Simulation summary

Al3Sc (space group Pm-3m), interstitial H next to a vacancy of Sc, in a hole beside the vacant site by RPBE + defect scattering theory (remark: not checked against measurements) -> dρ_0/dc (c → 0) 12.5 μΩ cm per at.%
NiSi2 (space group Fm-3m), interstitial N next to a vacancy of Si, in a hole beside the vacant site by LAK + defect scattering theory (remark: not checked against measurements; the real crystal may never be dilute in its defects) -> dρ_0/dc (c → 0) 39.6 μΩ cm per at.%